Calculated properties

Within HISS, a •Al≡N3 dangling bond with an added O, near the interface of Si$_{3}$N$_{4}$ on polar-face Al$_{0.25}$Ga$_{0.75}$N (Al$_{0.25}$Ga$_{0.75}$N side of interface 1 with Si$_{3}$N$_{4}$ (Al$_{0.25}$Ga$_{0.75}$N(0001), metal polarity), distance 0.7 Å) (remark: one site in one model; shallow levels aren't counted; a lower structure may be missing; the passivant also bonds to other atoms; the defect moves or rebonds away from this site) is found to have a stable charge across the gap of Al0.25Ga0.75N of -1 e.
Within HISS, a Ga dangling bond with N_3 back-bonding and an added Cl, near the SiO$_{2}$/Al$_{0.25}$Ga$_{0.75}$N interface on the polar faces (Al$_{0.25}$Ga$_{0.75}$N side of interface 1 with SiO$_{2}$ (Al$_{0.25}$Ga$_{0.75}$N(0001), metal polarity), distance 0.5 Å) (remark: one site in one model; shallow levels aren't counted; a lower structure may be missing; the passivant also bonds to other atoms) is found to have a stable charge across the gap of Al0.25Ga0.75N of 0.00 e.